Simulation summary

LDA (VWN) gives rock salt gallium phosphide an average DOS within approximately ±0.2 eV of the Fermi level of 0.534 states/eV per atom and a mean carrier speed at the Fermi energy of 8.363 10⁵ m/s. HSE06 gives CuMo8 (I4/mmm) (+1.5% uniaxial strain along [110]) an average DOS within approximately ±0.2 eV of the Fermi level of 0.558 states/eV per atom, an elastic strain energy of 1.788 meV per atom and a uniaxial stress (tension positive) of 2.750 GPa. r2SCAN predicts that LaYNi4Ga2 (P-6m2) (+3.6% biaxial strain in the (0001) plane, other dimensions held) has an average DOS within approximately ±0.2 eV of the Fermi level of 0.634 states/eV per atom, an elastic strain energy of 34.47 meV per atom and an avg. in-plane stress (+ = tension) of 8.186 GPa. LDA predicts that NbZrN2 (P-6m2) has an average DOS within approximately ±0.2 eV of the Fermi level of 0.377 states/eV per atom. LDA gives Ir2Ga2Ge (P-3m1) an average DOS within approximately ±0.2 eV of the Fermi level of 0.358 states/eV per atom. PBEsol predicts that Y4Ag3Zn (P4/mmm) (+2% biaxial strain in the (001) plane, other dimensions held) has an average DOS within approximately ±0.2 eV of the Fermi level of 0.736 states/eV per atom, an elastic strain energy of 8.187 meV per atom and an avg. in-plane stress (+ = tension) of 2.931 GPa. r2SCAN+rVV10 gives HfMoCN (P3m1) an average DOS within approximately ±0.2 eV of the Fermi level of 0.357 states/eV per atom. vdW-DF-C09 gives Ti5Nb (Amm2) an average DOS within approximately ±0.2 eV of the Fermi level of 1.325 states/eV per atom.